Computed values

Ga5PAs4 [R3m], +0.5% biaxial strain in the (0001) plane
functional: DFT (LDA)
hole effective mass (harmonic mean over directions): 0.076 m0

Ga4NPAs2 [I-4], +1% biaxial strain in the (001) plane
functional: BLYP
atomic volume: 21.0 Å^3/atom

niobium cobalt aluminum sulfide (Nb2CoAlS2) [Pm]
functional: DFT-PBE
atomic volume: 15.3 Å^3/atom

TiSn3S4Se4 [C2/m]
functional: DFT-PBEsol
atomic volume: 23.8 Å^3/atom

cubic PbTiO3 [Pm-3m], started as Pmmm
functional: DFT-r2SCAN
remark: doubtful: it includes the strain energy of another functional's geometry
ΔEf: -2.49 eV/atom
experiment: PbTiO3 (distorted CaTiO3 type, P4mm): formation enthalpy = -286.5 kcal/mol (298 K)

Fe-Pt-Ni compound Fe4PtNi3 [Cmmm], -1% uniaxial strain along [010]
functional: DFT-PBE
net magnetization: 1.63 μB/atom

Ge4SSe3 [Pm], -2.4% biaxial strain in the (001) plane
functional: GLLB-SC
remark: doubtful
hole effective mass (harmonic mean over directions): 0.319 m0

PbS [P63mc]
functional: AM05
C11: 56.22 GPa
C12: 57.37 GPa
C13: 14.38 GPa
C33: 107.2 GPa
C44: 14.05 GPa

SnBi2Te4 [Cccm]
functional: DFT-HSE06
remark: doubtful: it includes the strain energy of another functional's geometry
ΔE relative to the I-4m2 configuration: -5.339 meV per atom

ScInAlN3 [P3m1], +1% biaxial strain in the (0001) plane
functional: DFT (LDA)
computed E_gap: 1.56 eV

scandium aluminum nitride (ScAlN2) [P3m1]
functional: DFT-PBE
effective mass of electrons: 1.02 m0

GeCSi10 [Cm], +1.12% shear strain between [010] and [001]
functional: DFT-PBE
remark: without LO-TO splitting
top zone-centre optical mode: 664 cm-1